First-principles data

* ZnHgIn₂F₁₀ [P-1]: DFT (PBEsol) electron effective mass 0.46 mₑ
* BaCaS₂O₈ [R-3]: r²SCAN+D4 electron effective mass 0.49 mₑ
* ZnCdAl₂Cl₈ [P1]: DFT-LDA electron effective mass 0.67 mₑ
* SrCaMgAsBi [Cmc2₁]: vdW-DF3-opt2 electron effective mass 0.11 mₑ
* Rb₂PbSb₂ [Ibam]: HISS electron effective mass 1.28 mₑ
* In₄AlN₅ [I-4m2]: LAK electron effective mass 0.10 mₑ
* CuAl3As2Se2 [P-4m2]: DFT-LDA electron effective mass 0.13 mₑ
* Ni₂VPO₇ [Cm]: HISS (remark: doubtful) electron effective mass 2.96 mₑ
* NaTlIn₂Cl₄ [P2/m]: DFT-LDA electron effective mass 0.48 mₑ
* Al₂C₃N₆ [R-3c]: r2SCAN meta-GGA electron effective mass 0.95 mₑ
* AgGaCl₄ [I-4]: HSEsol electron effective mass 0.47 mₑ
* CsAgTe [P6₃/mmc]: r2SCAN meta-GGA electron effective mass 0.11 mₑ
* BeZnTeS [Pm]: DFT-LDA electron effective mass 0.26 mₑ
* LaAlS2 [Pmn21]: mBEEF electron effective mass 1.43 mₑ
* Ca₃Al₂GaSi₂NbO₁₄ [C2]: MGGAC (remark: doubtful) electron effective mass 2.62 mₑ
* ScSb₃Se₄Te₂ [Pm]: rVV10 (remark: doubtful) electron effective mass 0.17 mₑ
* LiTlRuH₆ [P312]: DFT (PBEsol) electron effective mass 0.64 mₑ
* La₃ScS₆ [P3m1]: r²SCAN+SOC electron effective mass 1.87 mₑ
* BeAg₂SnTe₃Se [P1]: r2SCAN meta-GGA (remark: doubtful) electron effective mass 0.24 mₑ
* Sn4GeS4Se6 [P3m1]: MGGAC electron effective mass 0.56 mₑ
* La3Tl3SeS2Te3 [Cm]: r2SCAN meta-GGA (remark: doubtful) electron effective mass 1.08 mₑ
* HgSnS₂ [P6₃mc]: rVV10 electron effective mass 0.26 mₑ
* Al₃InPAsSb₂ [Amm2]: DFT (PBEsol) electron effective mass 0.12 mₑ
* Rb2KTlI4 [P2/m]: DFT-LDA (remark: doubtful) electron effective mass 0.44 mₑ